First-principles data

* BCl3 adsorbed at the fluorinated (-111) face of monoclinic ZrO2, 18.0 F per square nanometre, undissociated, 0.75 molecules/nm²: r2SCAN+rVV10 (remark: not checked against measurements; the surface is metastable, as it has a lower form; a bond of the surface opens) E_slab+ads − E_slab − E_ads,free -0.44 eV
* NH3 on clean Ru(0001), undissociated, 0.99 molecules/nm²: r2SCAN+rVV10 (remark: this method missed its lab check) E_slab+ads − E_slab − E_ads,free -1.30 eV
* sapphire (Al2O3), Ir replacing Al, total magnetic moment 2 μB for q = -2 and 1 μB for q = -3: DD-r2SCAN (remark: one charge is never the lowest (negative U); the spin is unsure; such values missed their lab check) E_abs for electron photoemission to the conduction band from q = -3 (vertical) 4.52 eV, photon energy of vertical emission on hole capture at charge -3, if radiative 5.62 eV
* amorphous SiO2 with 4.1 OH per 100 Å² of surface, reaction O-H* + MoCl5 → O-MoCl4* + HCl at a full inhibitor layer of butyltrihydroxysilane (bound by Si(nBu)(OH)3 + H* → SiC4H11O2* + H2O; 2.8 per nm²), less one molecule per cell,, 1.45 nm² supercell, gas pressure 10 Pa: transition-state theory on optB88-vdW//r2SCAN+rVV10 (remark: not checked against measurements; one patch of a glass that a learned potential made; the slab has a lower form; with estimated vibrations) base-10 logarithm of the unimolecular rate constant from the adsorbed state in s⁻¹ at 400 °C 3.3
* TiN(3 3 1) slab (Fm-3m), unreconstructed vicinal with (111) terraces ending in N, next-to-lowest-energy edge termination in PBEsol with chemical potentials halfway between their limits, least coordinated site 2-coordinate N, 0.33 extra N per repeat compared with bulk and terraces: r2SCAN+rVV10 on rescaled PBEsol geometries (remark: not checked against measurements; run without spin, though a magnetic state lies lower) work function 7.6 eV; vs measured: TiN (Fm-3m): work function 4.5 eV (approximate value)
* gas-phase reaction Ni(allyl)Cp + SiH2Cl2 → NiHCp + SiHCl2CH2CHCH2: PW6B95-D3(BJ)//ωB97X-D3(BJ) (remark: not checked against measurements) ΔH_rxn at 298 K 81.4 kJ/mol
* Co adatom on suspended graphene containing a divacancy (DV): rev-vdW-DF2 on r2SCAN+rVV10 geometries (remark: not checked against measurements; leaving the opening costs more; this method shows no barrier at that structure) penetration barrier through the sheet from the most stable site -0.44 eV
* amorphous InGaZnO4 of low density (5.24 g/cm³), O atom (neighbours Zn at 1.98 Å (which has 4 O), Ga at 2.13 Å (4 O), In at 2.17 Å (5 O), In at 2.25 Å (5 O); 2.69 Å from the defect) at an O vacancy (charge +1; the missing O was bonded to 2 Ga and 1 Zn; nearest metals Ga at 1.8 Å, Zn at 2.1 Å, Ga at 2.5 Å, In at 3.4 Å and In at 3.7 Å): LAK on r2SCAN geometries (remark: a learned potential made the glass; this form is never the stable one in HSE06) atomic s spin population ρ_s in the PAW sphere 0.008 electrons, atomic p spin population (PAW sphere) 0.061 electrons